Simulation summary

## P4/nmm TaMoN(001) on F-43m ZnTe(100)
r2SCAN+rVV10 results
shortest nearest-neighbour distance across the interface: 2.04 Å
interface dipole Δ: -0.924 eV

## Cmc21 Rb2Se3(010) on Cmc21 SrBi2Ta2O9(100)
r2SCAN+rVV10 results
shortest nearest-neighbour distance across the interface: 2.70 Å
interface dipole Δ: -3.46 eV